Computed values

Compound	Space group	Functional	net magnetization [μB per atom]
Na4MoSe5	I4	r2SCAN meta-GGA	0.00
Th2ScP2ON	R3m	r2SCAN meta-GGA	0.00